We ran HSE06 ΔSCF on r2SCAN geometries on a Zn atom (neighbours O at 1.92, 1.96, 2.04 and 2.21 Å; nearest metal Zn at 2.87 Å; 3.07 Å from the defect) at an O vacancy (charge +2; the missing O was bonded to 2 In and 2 Zn; nearest metals Zn at 2.3 Å, Zn at 3.1 Å, In at 3.1 Å and In at 3.2 Å) in a-InGaZnO4 at a low density of 5.24 g/cm³ (remark: not checked against measurements; a learned potential made the glass; without the cell's charged background, about 0.2 eV higher per unit of positive charge) and found that its E_B(Zn 2p) − ⟨E_B(Zn 2p, defect-free film)⟩ is 0.01 eV.